Simulation summary

With r²SCAN on r²SCAN+rVV10 geometries, we obtain for a surface O atom (bonded to H and Si, and to Zr of the adsorbate; level with the adsorbate-free surface's top heavy atom) beside the adsorbed product of the step O-Zr(NEtMe)3* + O3 → O-Zr(NEtMe)2(NMeCHMe-OOOH)* (earlier: Zr(NEtMe)4 binds at O-H and loses NEtMe as HNEtMe) on α-cristobalite SiO2(101) with 4.9 single silanols per nm² (coverage 0.61 per nm²) (remark: the product may have lower forms) an atoms-in-molecules (AIM) charge on O in the ground state of -1.48 e and a Bader atomic charge q(O) in the core-hole final state, hole charge counted of -0.90 e. With r²SCAN on r²SCAN+rVV10 geometries, we obtain for a surface O atom (bonded to 2 Hf; 0.1 Å below the adsorbate-free surface's top heavy atom) beside intact adsorbed SiMe3(NHSiMe3) on bare m-HfO2(001) surface (surface coverage 0.95 nm⁻²) (remark: the surface is metastable, as it has a lower form; at best metastable, as a reacted form is lower; a bond of the surface opens) an atoms-in-molecules (AIM) charge on O in the ground state of -1.24 e and a Bader atomic charge q(O) in the core-hole final state, hole charge counted of -0.74 e. With r²SCAN on r²SCAN+rVV10 geometries, we obtain for a surface O atom (bonded to 3 In, and to Ga of the adsorbate; 0.4 Å below the adsorbate-free surface's top heavy atom) beside the adsorbed product of the step O-H* + GaEt3 → O-GaEt2* + C2H6 on hydroxylated bixbyite In2O3(111), with 3.4 bridging OH per nm² (coverage 0.56 per nm²) (remark: the product may have lower forms) an atoms-in-molecules (AIM) charge on O in the ground state of -1.29 e and a Bader atomic charge q(O) in the core-hole final state, hole charge counted of -0.82 e. With r2SCAN, we obtain for Sr on Zr's site next to interstitial H in monoclinic ZrO2 in P21/c (charge -1) a net atomic charge from Bader analysis for one O atom 1.0 Å from the center of the defect of -1.38 e, a net atomic charge from Bader analysis for one O atom 2.1 Å from the center of the defect of -1.28 e, a net atomic charge from Bader analysis for one O atom 2.4 Å from the center of the defect of -1.29 e, a net atomic charge from Bader analysis for one O atom 2.5 Å from the center of the defect of -1.35 e, a Zr Bader charge averaged over 2 atoms located 2.6 Å from the center of the defect of 2.64 e and a net atomic charge from Bader analysis for one O atom 2.8 Å from the center of the defect of -1.37 e. Calculations on a surface O atom (bonded to Ti, and to Zr of the adsorbate; level with the adsorbate-free surface's top heavy atom) beside reacted Zr(NMe2)4 (turned into C8H26N4Zr (with H2 from the slab, on O)) on hydroxylated anatase TiO2(001) surface (4.7 terminal OH/nm²) (surface coverage 0.78 nm⁻²) with r²SCAN on r²SCAN+rVV10 geometries (remark: the real surface's full reconstruction is left out; other products may be lower) yield an atoms-in-molecules (AIM) charge on O in the ground state of -1.14 e and a Bader atomic charge q(O) in the core-hole final state, hole charge counted of -0.72 e. Calculations on an O atom (in OH; bonded to H, and to 3 La of the surface; donating an H bond to O) of reacted H2O2 (split into 2 × OH (on La)) on bare hexagonal La2O3(0001) surface (surface coverage 0.83 nm⁻²) with r²SCAN on r²SCAN+rVV10 geometries (remark: other products may be lower; a little less sure, as it converged slowly) yield a Bader atomic charge q(O) in the core-hole final state, hole charge counted of -0.84 e and a gain in QTAIM electron population of the adsorbate due to the core hole (exaggerates the charge transfer) of 0.28. Calculations on a nearest-neighbor La_{Hf}–Mg_{Hf} pair in ordered Hf0.5Zr0.5O2 in Pc (polar orthorhombic, layer-by-layer Hf/Zr ordering on (001), defect charge -1) with r2SCAN yield a net atomic charge from Bader analysis for one O atom 2.9 Å from the center of the defect of -0.78 e, a net atomic charge from Bader analysis for one Zr atom 3.1 Å from the center of the defect of 2.64 e, a net atomic charge from Bader analysis for one O atom 3.2 Å from the center of the defect of -1.34 e, a net atomic charge from Bader analysis for one O atom 3.3 Å from the center of the defect of -1.36 e, a net atomic charge from Bader analysis for one Zr atom 3.4 Å from the center of the defect of 2.64 e and a net atomic charge from Bader analysis for one O atom 3.7 Å from the center of the defect of -1.34 e. With r²SCAN on r²SCAN+rVV10 geometries, we obtain for a surface O atom (bonded to 2 Al, and to Al of the adsorbate; level with the adsorbate-free surface's top heavy atom) beside the adsorbed product of the step O-AlMeCl* + O3 → O-AlCl(OOOMe)* (earlier: AlMe2Cl monomer binds at O-H and loses Me as CH4) on α-Al2O3 (0001) (hydroxylated, bridging OH: 15.3 nm⁻²) (surface coverage 0.73 nm⁻²) (remark: the product may have lower forms) an atoms-in-molecules (AIM) charge on O in the ground state of -1.65 e and a Bader atomic charge q(O) in the core-hole final state, hole charge counted of -0.92 e. Calculations on a nearest-neighbor Ca_{Ga}–Ga_{i} pair in monoclinic Ga2O3 (Ga site (4 × O, 1.84–1.87 Å) + Ga site (6 × O, 1.94–2.07 Å), q = +2) with r2SCAN yield a net atomic charge from Bader analysis for one O atom 3.4 Å from the center of the defect of -1.31 e, a net atomic charge from Bader analysis for one O atom 4.1 Å from the center of the defect of -1.33 e, a net atomic charge from Bader analysis for one Ga atom 4.2 Å from the center of the defect of 1.88 e and a net atomic charge from Bader analysis for one O atom 4.4 Å from the center of the defect of -1.33 e.